Calculated properties

compound; space group; system; theory; remark; result
monoclinic HfO2; P21/c; substitutional tellurium on the oxygen site (Te(O)), 4-coordinate O site, mean O–Hf bond length 2.20 Å, spin-only moments 1 μB (charge +5) and 0 μB (charge +4), charge +5 in a higher-lying local minimum; DD-r2SCAN; "it has rearranged away from the named sites; one charge is never the lowest (negative U); an unsure charge correction"; "configuration-coordinate difference ΔQ between the q = +5 and q = +4 equilibrium geometries 3.62 amu^½ Å; max. atomic displacement, +5/+4 0.20 Å"
glassy HfSiO4; -; reaction Si-O + H2O → Si-OH + H-O of one molecule with one Si-O bond, one site chosen for a low-lying TS, bond length 1.65 Å, attacked Si neighbors: 4 O, leaving O neighbors: 1 Si + 2 Hf, angles to the bond: 102°, 127°; rev-vdW-DF2 on r2SCAN+rVV10 geometries; "the same calculation in r2SCAN+rVV10 missed its lab check on reaction energies; a learned potential made the glass; other bonds change too; the search is unsure in glasses with a metal; the attacked bond doesn't fully break"; energy of the product minus that of the free molecule plus the empty glass -0.59 eV
near-interface N_O plus H in an a-HfO2/a-InGaZn4O7 stack; -; at a depth of 0.5 Å in amorphous InGaZn4O7 from interface 1; TASK; "one site in one model; the glass itself may hold the carrier; the passivant doesn't stay bonded at the defect; its depth differs with its charge; the same calculation in HSE06 missed its lab check"; "(+3/+2) charge transition level above the VBM of amorphous InGaZn4O7 0.55 eV; (+3/0) charge transition level above the VBM of amorphous InGaZn4O7 0.56 eV; (+2/0) charge transition level above the VBM of amorphous InGaZn4O7 0.57 eV"
non-crystalline InGaZnO4; -; "O atom (bonded to 1 In, 1 Ga and 1 Zn; 3.58 Å from the defect) at interstitial H (charge -1; as a hydroxyl; nearest metals Ga at 2.3 Å, In at 2.8 Å, In at 2.9 Å, In at 3.2 Å and In at 3.3 Å)"; HSE06 on r2SCAN geometries; "such values missed their lab check; a learned potential made the glass; it may ionize in a larger cell; metals trap two of the electrons, and in HSE06 such forms are almost never as stable as charge +1"; C_Q (e²qQ/h) of ¹⁷O 5.20 MHz